First-principles data

Crystal & Case & Theory & Remark & Result \\
\hline
bare Ta(110) slab & Si atom (bonded to N and 3 C; one of 2 alike) of intact adsorbed SiMe3(NHSiMe3), adsorbed at a surface density of 0.81 × 10¹⁴ per cm² & r2SCAN ΔSCF on r2SCAN+rVV10 geometries & not checked against measurements & core-level Si 2p3/2 binding-energy shift (relative to Si bonded to N and 3 C in gaseous SiMe3(NHSiMe3), after adding the adsorbate-free surface's work function) 0.41 eV; initial-state part of the Si 2p3/2 shift (relative to Si bonded to N and 3 C in gaseous SiMe3(NHSiMe3), after adding the adsorbate-free surface's work function) 2.26 eV; final-state (screening) part of the Si 2p3/2 shift (relative to Si bonded to N and 3 C in gaseous SiMe3(NHSiMe3), after adding the adsorbate-free surface's work function) -1.85 eV \\
hydrogen-passivated Si0.5Ge0.5(100)-2×1 surface (one H on each dimer atom) & Si atom (in Cl3Si; bonded to 3 Cl, and to Si of the surface) of the adsorbed product of the step Si-H* + SiCl4 → Si-SiCl3* + HCl, adsorbed at a surface density of 0.82 × 10¹⁴ per cm² & HSE06 ΔSCF on r2SCAN+rVV10 geometries & not checked against measurements; one random arrangement of the alloy; the product may have lower forms & silicon 2p3/2 core-electron binding energy shift (ΔCEBE) from Si bonded to 4 Cl in gaseous SiCl4 -3.23 eV \\
α-cristobalite SiO2(101) surface with 2.4 OSi(CH3)3 and 2.4 OH groups per nm² & Si atom (in F2Si; bonded to 2 F, and to C and Si of the surface) of reacted SiF2 (turned into CH3F2Si (with CH3 from the slab, on Si)), adsorbed at a surface density of 0.61 × 10¹⁴ per cm² & PBEsol ΔSCF on r2SCAN+rVV10 geometries & not checked against measurements; one of several forms of this termination; other products may be lower & silicon 2p3/2 core-electron binding energy shift (ΔCEBE) from Si bonded to 2 F in gaseous SiF2 -3.35 eV \\
clean GaAs(110) surface & Si atom (in SiH3; bonded to 3 H, and to As of the surface) of the adsorbed product of the step SiH3(NiPr2) → SiH3* + NiPr2*, adsorbed at a surface density of 0.74 × 10¹⁴ per cm² & r2SCAN ΔSCF on r2SCAN+rVV10 geometries & not checked against measurements; the product may have lower forms & Si 2p3/2 core-level shift with respect to gaseous SiH3(NiPr2) (its Si bound to 3 H and N) -0.96 eV; initial-state Si 2p3/2 core-level binding-energy shift (reference: Si bonded to 3 H and N in gaseous SiH3(NiPr2)) 1.29 eV; Si 2p3/2 core-level shift, final-state (screening) term, referenced to Si bound to 3 H and N in gaseous SiH3(NiPr2) -2.25 eV \\
bare silicon (111) in the adatom and rest-atom (2×2) reconstruction & Si atom (in ClH2Si; bonded to 2 H and Cl, and to Si of the surface) of reacted SiH2Cl2 (split into ClH2Si (on Si) and Cl (on Si)), adsorbed at a surface density of 0.65 × 10¹⁴ per cm² & HSE06 ΔSCF on r2SCAN+rVV10 geometries & not checked against measurements; the real surface's full reconstruction is left out; other products may be lower & binding-energy shift ΔE_B of the Si 2p3/2 level from that of Si bound to 2 H and 2 Cl in gaseous SiH2Cl2 -3.09 eV \\
bare Pd(111) slab & Si atom (in ClSi; bonded to Cl, and to 3 Pd of the surface) of reacted Si2Cl6 (split into Cl3Si (on Pd), 2 × Cl (on Pd) and ClSi (on Pd)), adsorbed at a surface density of 0.95 × 10¹⁴ per cm² & r2SCAN ΔSCF on r2SCAN+rVV10 geometries & not checked against measurements; other products may be lower & Si 2p3/2 CLS (reference: Si bonded to 3 Cl and Si in Si2Cl6 gas, adsorbate-free surface WF added) -3.90 eV; ΔBE_initial(Si 2p3/2) vs Si bonded to 3 Cl and Si in gas-phase Si2Cl6 (adsorbate-free surface WF added) -0.94 eV; Si 2p3/2 binding-energy shift due to final-state screening (relative to Si with bonds to 3 Cl and Si in Si2Cl6 vapour, after adding the adsorbate-free surface's work function) -2.96 eV \\
bare (0001)-oriented slab of hexagonal La2O3 & Si atom (bonded to 3 C and Cl) of intact adsorbed SiMe3Cl, adsorbed at a surface density of 0.83 × 10¹⁴ per cm² & PBEsol ΔSCF on r2SCAN+rVV10 geometries & not checked against measurements; at best metastable, as a reacted form is lower; a little less sure, as it converged slowly & ΔBE(Si 2p3/2) vs. Si bonded to 3 C and 1 Cl in Me3SiCl(g) -0.57 eV \\